Computed values

Q: What does r2SCAN+rVV10 give for the band of the bend of GeH bonded to Ge and two Si (2 modes per cell) at the reacting site after the step SiH3CH3(g) → SiH2CH3* + H* (at the two atoms of one dimer (bare Ge and bare Ge)) on otherwise H-covered Si(001)-2×1 (2.4 nm² cell) (remark: the product may have lower forms)?
A: The mean harmonic wavenumber weighted by IR intensity is 567 cm^-1 and the harmonic frequency of the deuterated isotopologue (D replacing H) is 405 cm^-1.